Simulation summary

| Compound | Space group | Case | Theory | Result |
|---|---|---|---|---|
| GaAl4As5 | R3m | +1.2% uniaxial strain along [0001] | GGA-PBEsol | mean atomic volume 23.0 A^3/atom |
| TiSi2O6 | C2, #5 | lattice fixed to that of SnSi2O6 | HSE | theoretical band-gap energy 6.15 eV |